optB88-vdW//rev-vdW-DF2 predicts that Ru(acac)3 adsorbed on B-precovered Ru(10-15) (10.6 B/nm²) (1.69 nm² cell, acac: acetylacetonate) (remark: the same calculation in rev-vdW-DF2 missed its lab check on clean surfaces; the surface itself rearranges; the program warned about an electronic state; the search may have missed a lower arrangement of the layer; the clean surface was searched harder than the layer; it binds differently on the clean surface) has a change in adsorption energy from the clean surface (positive if weaker) of 2.48 eV.